When a substrate-free ZrO2 film 8 cation layers thick, cut parallel to the (112) plane of the tetragonal P42/nmc crystal (bare surfaces, 1 × 2 lateral supercell, indices for lattice parameters 3.6, 3.6 and 5.2 Å) is calculated with r²SCAN+rVV10 (remark: not checked against measurements; it may have no barrier to the lower form; only metastable), the separation of cation layers 7 and 8 (layer 1 at the face with the higher vacuum level) is 1.452 angstrom.
We ran r²SCAN+rVV10 on a free-standing (110) film of 8 cation layers cut from monoclinic (P21/c) Hf0.5Zr0.5O2 (Hf and Zr in alternate planes, bare) (remark: not checked against measurements) and found that its separation of cation layers 7 and 8 (layer 1 at the face with the higher vacuum level) is 1.268 angstrom.
When a free-standing (011) film of 8 cation layers cut from polar orthorhombic (Pca21) HfO2 (polar axis c, with 1 × (F⁻ added on the positive face and O replaced by F on the negative face) per 37 Å² cell) is calculated with r²SCAN+rVV10 (remark: not checked against measurements), the vertical distance from cation layer 7 to cation layer 8, counted from the surface with positive bound charge is 1.604 angstrom.